Simulation summary

[transition-state theory on ωB97M-V//r2SCAN+rVV10] α-cristobalite SiO2(101) with 4.9 single silanols per nm², reaction O-Fe(iPr-amd)* + H2S → O-Fe(SH)* + HiPr-amd (co-reactant's ligand exchange; following O-H* + Fe(iPr-amd)2 → O-Fe(iPr-amd)* + HiPr-amd; the grafted Fe is bonded to one O and one OH of the surface; iPr-amd = N,N'-diisopropylacetamidinato), 1.63 nm² cell (remark: r2SCAN+rVV10 missed its lab check on barriers; the products lie above the transition state): log10 of the rate of crossing the barrier in s⁻¹ (from the gas at 1 Torr, per free site, 200 °C) = 4.8, log10 of the rate of crossing the barrier in s⁻¹ (from the gas at 1 Torr, per free site, 300 °C) = 4.4, log10 of the rate of crossing the barrier in s⁻¹ (from the gas at 1 Torr, per free site, 400 °C) = 4.1, log10 of the rate constant of crossing the barrier in s⁻¹ (from the adsorbed state, 100 °C) = 9.2, log10 of the rate constant of crossing the barrier in s⁻¹ (from the adsorbed state, 200 °C) = 9.9, log10 of the rate constant of crossing the barrier in s⁻¹ (from the adsorbed state, 300 °C) = 10.3
[transition-state theory on r2SCAN+rVV10] otherwise Cl-covered Ge(001)-2×1, reaction GeCl4(g) → GeCl3* + Cl* (dissociative adsorption) at the two atoms of one dimer (bare Ge and bare Ge), 2.56 nm² cell (remark: this method missed its lab check on barriers): log10 of the rate of crossing the barrier in s⁻¹ (from the gas at 1 Torr, per free site, 300 °C) = 1.7, log10 of the rate of crossing the barrier in s⁻¹ (from the gas at 1 Torr, per free site, 400 °C) = 1.7, log10 of the rate of crossing the barrier in s⁻¹ (from the gas at 1 Torr, per free site, 500 °C) = 1.6, log10 of the rate constant of crossing the barrier in s⁻¹ (from the adsorbed state, 300 °C) = 7.6, log10 of the rate constant of crossing the barrier in s⁻¹ (from the adsorbed state, 400 °C) = 8.3, log10 of the rate constant of crossing the barrier in s⁻¹ (from the adsorbed state, 500 °C) = 8.8
[transition-state theory on r2SCAN+rVV10] clean Si(001)-2×1, reaction Si4H10(g) → Si2H5* + Si2H5* (dissociative adsorption; the two halves go to the two atoms of one dimer) at whichever two nearby dimer atoms give the lowest path (bare Si and bare Si), 2.36 nm² cell (remark: this method missed its lab check on barriers): log10 of the rate of crossing the barrier in s⁻¹ (from the gas at 1 Torr, per free site, 400 °C) = 3.0, log10 of the rate of crossing the barrier in s⁻¹ (from the gas at 1 Torr, per free site, 600 °C) = 2.1, log10 of the rate of crossing the barrier in s⁻¹ (from the gas at 1 Torr, per free site, 800 °C) = 1.6, log10 of the rate of crossing the barrier in s⁻¹ (from the gas at 1 Torr, per free site, 1000 °C) = 1.3, log10 of the rate constant of crossing the barrier in s⁻¹ (from the adsorbed state, 400 °C) = 9.4, log10 of the rate constant of crossing the barrier in s⁻¹ (from the adsorbed state, 600 °C) = 10.1